Calculated properties

| Crystal | Case | Method | Remark | Transition level above valence band of amorphous InGa3Zn2O8 (0/-1) [eV] |
|---|---|---|---|---|
| extra O atom at an interstitial site near the amorphous Al2O3/amorphous InGa3Zn2O8 interface | located 0.8 Å inside the amorphous InGa3Zn2O8 layer from interface 1, coordinated by 1 O + 1 Zn at charge +1 and by 1 Al + 1 Ga + 1 Zn at charge -2 | r2SCAN | one site in one model; a metastable level in HSE06; the glass itself may hold the carrier; includes a wider rearrangement of the stack; the defect moves or rebonds away from this site; its depth differs with its charge; the same calculation in HSE06 missed its lab check | 1.60 |